Ni3Pt2 (space group P-1, #2) by r2SCAN => E_form -0.08 eV per atom
Al5La (space group P6/mmm, #191), nonmagnetic calculation by r2SCAN => E_form -0.29 eV per atom